Calculated properties

O8 Ru3 Sr2(110) surface [C2/m], 16.2 Å thick film | hybrid DFT (HSE06) | magnetization M: 0.36 μB/atom